Calculated properties

compound & space group & system & functional & remark & result \\
\hline
P + Cl system (two neutral atoms in free space) & - & lowest electronic state identified & scalar-relativistic r2SCAN & - & energy of the highest occupied orbital at an internuclear distance of 1.6 Å -4.85 eV; energy of the highest occupied orbital at an internuclear distance of 1.8 Å -5.44 eV \\
gas-phase dissociative ionization e⁻ + ScCl2(NEtMe) → ScCl2⁺ + NEtMe + 2 e⁻ & - & - & ωB97M-V//ωB97X-D3(BJ) & not checked against measurements & E_th (thermochemical, 0 K) 10.95 eV \\
Mg₃Ir & P6₃cm & after r2SCAN structural relaxation & PBEsol + Boltzmann transport with a constant mean free path & the same calculation in r2SCAN missed its lab check; the mean Hall coefficient's sign depends on the scattering that is assumed & single-band carrier concentration at 295 K from the absolute value of the mean R_H 31.8 ×10²² cm⁻³; Hall mobility at 295 K divided by the mean free path in nm 0.118 cm2/V·s \\
P63mc ZnO containing 1.2×10²¹ cm⁻³ of H_O substitutional defects (2.78% of O sites) & - & periodic dopant array, charge state q = 0, cell fixed to the undoped r2SCAN lattice, local symmetry 3m, no SOC & HSE06 on r2SCAN geometries & not checked against measurements; another form is close in energy, and other methods may prefer it & E_F relative to the CB edge (undoped host, equal number of excess electrons, jellium countercharge) 1.214 eV \\
adsorbed CCC(CH₃)CO on Ru(10-15) & - & - & RPBE//rev-vdW-DF2 & the same calculation in rev-vdW-DF2 missed its lab check & ΔE_f (vs. CH₄(g), H₂O(g), H₂(g)) 6.33 eV \\
pre-reactive complex for the protonolysis reaction WO₂Cl₂ + CH₃OH → WO₂(CH₃O)Cl + HCl in the gas phase & - & spin multiplicity 1 & ωB97M-V//ωB97X-D3(BJ) & not checked against measurements & ΔH(298 K) relative to separated reactants -53.7 kJ/mol \\
zeta-niobium(V) oxide & - & phosphorus on the oxygen site, 4e Wyckoff site, 2 Nb neighbours, mean distance 1.93 Å & r²SCAN & - & no. of unpaired electrons for defect charge +5 0.0; no. of unpaired electrons for defect charge +4 1 \\
a-InZnO (In:Zn = 1:2) & - & O atom (bonded to 2 In and 2 Zn at 1.92 to 2.41 Å), non-defective cell, melt-quench realization 2 & r2SCAN with semicore states & such values missed their lab check; a learned potential made the glass & NQCC C_Q for ¹⁷O 3.35 MHz \\
scission of surface-bound Si₃H₈ into surface-bound SiH₃SiH₂ and SiH₃ on the Ni/Si termination of NiSi(111) & - & - & harmonic transition-state theory on RPBE//rev-vdW-DF2 & - & 300 °C reverse rate constant per site at unit coverages, log10(k/s⁻¹) -8.1; log10 of the probability of reaction per surface impingement from the gas at 300 °C -15.4 \\
trimolybdenum silicide & Pm-3n & silicon on the molybdenum site & r2SCAN + defect scattering theory & not checked against measurements & dilute-limit defect resistivity per at.% 14.2 μΩ cm per at.% \\
a-InGaZnO₄ & - & Ga atom (bonded to 5 O; 3.93 Å from the defect) at interstitial H (charge -1; as a hydroxyl; nearest metals In at 2.5 Å, Ga at 2.6 Å, Ga at 2.7 Å, In at 2.8 Å and Ga at 2.9 Å) & LAK on r2SCAN geometries & such values missed their lab check; a learned potential made the glass; metals trap two of the electrons, and in HSE06 such forms are almost never as stable as charge +1 & C_Q(⁷¹Ga) -23.4 MHz \\
La,Gd-codoped polar orthorhombic (Pca2_1) HfO₂ with La on 6.25% and Gd on 6.25% of the cation sites and compensating vacancies on 3.12% of the O sites & - & no applied stress, random alloy modelled by one Hf₂₈La₂Gd₂O₆₂ SQS, single-domain, axis convention: 1 the longest axis, 3 parallel to P on the fluorite-referenced branch & LDA & not checked against measurements & elastic constant C11 362 GPa; elastic constant C22 392 GPa; elastic constant C33 394 GPa; elastic constant C23 147 GPa; elastic constant C13 132 GPa; elastic constant C12 158 GPa \\